Calculated properties

- HfMo8Ga (space group R-3m), compare: mixture: RPBE GGA-RPBE atomic volume 16.39 Å3/atom, formation energy computed using the RPBE functional -0.037 eV atom⁻¹
- tetragonal Cu3Ga5As2Se6 (space group P-42m): HSE computed smallest valence-to-conduction band separation at the same k-point 1.15 eV, mass per unit volume 5.39 g/cm^3, E_hull (compound itself excluded from the hull) 1 meV/atom
- K3PtGe4 (space group Pmmn): r²SCAN ΔEf -0.32 eV atom⁻¹
- monoclinic TiGe2O6 (space group C2): r²SCAN V/N 15.0 Å3/atom